Simulation summary

compound	space group	method	Slack-model lattice thermal conductivity κL at room temperature [W m⁻¹ K⁻¹]
ZnBe2O3	Cmc2_1, No. 36	Slack's formula on r2SCAN's elastic constants	19.8
SrAgSF	P4/nmm, No. 129	Slack's formula on r2SCAN's elastic constants	4.0